Computed values

crystal, case, theory, remark, result
atomic F adsorbate on the Si-terminated NiSi2 (111) facet, "F areal density 2.0 nm⁻², minimum-energy site", rev-vdW-DF2, -, vibrational wavenumber of F in the frozen host (lowest of its three modes) 86 cm^-1; middle of the three vibrational frequencies of F (host atoms fixed) 98 cm^-1; highest of the three F normal-mode frequencies in a rigid host 611 cm^-1
additional F atom in a-Ti42Si8N50, "one structural model, energetically preferred site, distances to Ti: 2.03, 2.10, 2.36 Å", r²SCAN, "a most stable site has a host atom moved to another place, and a lower one may have been missed; a learned potential made the glass", "vibrational frequency ν_min of F (lowest of 3 modes, fixed host) 211 cm^-1; F vibrational frequency (host atoms fixed, middle of three modes) 307 cm^-1; highest of the three normal-mode frequencies of fluorine in a rigid host 366 cm^-1"
additional F atom in a-W2N, "in one cell, at the most stable site, with nearby atoms W 2.22, W 2.26, N 2.42, N 2.47, N 2.52, W 2.58 Å away", r²SCAN, "a most stable site has a host atom moved to another place, and a lower one may have been missed; a learned potential made the glass", "vibrational frequency ν_min of F (lowest of 3 modes, fixed host) 190 cm^-1; F vibrational frequency (host atoms fixed, middle of three modes) 269 cm^-1; highest of the three normal-mode frequencies of fluorine in a rigid host 365 cm^-1"
additional F atom in a-Mo2C, "in one simulation cell, at the energetically most favorable site, 2.11, 2.12, 2.19 and 2.26 Å from neighboring Mo atoms", r²SCAN, a learned potential made the glass, "vibrational frequency ν_min of F (lowest of 3 modes, fixed host) 267 cm^-1; F vibrational frequency (host atoms fixed, middle of three modes) 430 cm^-1; highest of the three normal-mode frequencies of fluorine in a rigid host 467 cm^-1"
activated complex for fluorine diffusion into the (111) face of aluminum, "F areal density 2.0 nm⁻², path endpoints: lowest-energy subsurface sites ≤ 2.15 Å and 2.15–4.3 Å deep", rev-vdW-DF2, -, lower of the two F vibrational frequencies perpendicular to the path (host atoms fixed) 144 cm^-1; upper transverse-mode frequency of fluorine in the rigid-lattice approximation 409 cm^-1
transition state for diffusion of F into the Si-terminated tetragonal MoSi2(112) surface, "F areal density 1.2 nm⁻², path endpoints: lowest-energy subsurface sites ≤ 2.15 Å and 2.15–4.3 Å deep", rev-vdW-DF2, -, lower of the two F vibrational frequencies perpendicular to the path (host atoms fixed) 203 cm^-1; upper transverse-mode frequency of fluorine in the rigid-lattice approximation 561 cm^-1
atomic F on the Si-terminated C54-TiSi2(111) surface, "axes a < b < c, 1.5 F atoms/nm², most stable site", rev-vdW-DF2, the clean surface is partly reconstructed, vibrational wavenumber of F in the frozen host (lowest of its three modes) 96 cm^-1; middle of the three vibrational frequencies of F (host atoms fixed) 107 cm^-1; highest of the three F normal-mode frequencies in a rigid host 585 cm^-1
interstitial F in the Ir(111) subsurface, "weakest-bound of 3 F_ads per cell (5.2 nm⁻²) taken to its lowest-energy site with depth between 2.15 and 4.3 Å, the rest remaining F_ads", rev-vdW-DF2, "metastable, as a structure with a displaced host atom lies over 1 eV lower", vibrational wavenumber of F in the frozen host (lowest of its three modes) 418 cm^-1; middle of the three vibrational frequencies of F (host atoms fixed) 436 cm^-1; highest of the three F normal-mode frequencies in a rigid host 521 cm^-1